{"formula": "S6SnTiZr", "case": "2D sheet", "xc": "r²SCAN", "ionization potential [eV]": 6.81}